| Compound | Case | Functional | Remark | In 3d5/2 core ionization energy (relative to the vacuum level of the surface with no adsorbate, calibrated using one experimental peak) [eV] |
|---|---|---|---|---|
| clean (110)-oriented InP surface | In atom (in C2H6In; bonded to 2 C, and to P and In of the surface) of reacted InMe3 (split into C2H6In (on In and P) and CH3 (on P)), surface coverage 0.68 nm⁻² | PBEsol ΔSCF on r²SCAN+rVV10 geometries | its lab check passed, but had no case like this; its calibration, in a metal, may not carry over; other products may be lower | 448.48 |